## (101) surface of α-cristobalite SiO2 with a single-silanol density of 4.9 nm⁻², C atom (bonded to 3 H and C; one of 3 alike) of intact adsorbed Al(OEt)3, at a coverage of 0.61/nm²
PBEsol ΔSCF on r2SCAN+rVV10 geometries results
remark: its lab check passed, but had no case like this
core-level C 1s binding energy (from the vacuum level of the adsorbate-free surface, calibrated to one measured line): 290.06 eV

## elementary step CHCHCHCHC* → CHCHC* + C2H2* over Si/Ti-terminated C54-TiSi2(131) with lattice axes ordered a < b < c
RPBE//rev-vdW-DF2 results
remark: the barrier may be too low, as DFT didn't follow the whole path
activation barrier from the adsorbed reactant: 1.31 eV

## calcium at the Σ9 (114)[1-10] symmetric tilt grain boundary in bcc molybdenum, 1 solute atom per 0.84 nm²
r²SCAN results
remark: only its sign was checked against measurements
Rice-Wang change in the work of separation per solute atom (negative if embrittling) (solute at its most stable site on either fracture surface): -1.94 eV
change in the work of separation per area (solute at its most stable site on either fracture surface): -0.37 J/m²

## wurtzite aluminium nitride, Sc incorporated on the Al sublattice neighboring Ti incorporated on the Al sublattice, charge 0, spin 1/2, about Cs symmetry, nucleus: Ti with 4 N at 1.96 to 2.04 Å, part of the defect and with the most spin
HSE06 results
remark: transition-metal guests' couplings missed their lab check; much of the isotropic part may be the PAW potential's error; the orbital term is left out, and may be large
principal ⁴⁷Ti hyperfine value (smallest in size): 9.20 MHz
principal ⁴⁷Ti hyperfine value (middle in size): 35.2 MHz
principal ⁴⁷Ti hyperfine value (largest in size): 62.1 MHz
core-polarization part of the isotropic ⁴⁷Ti hyperfine coupling: 53.0 MHz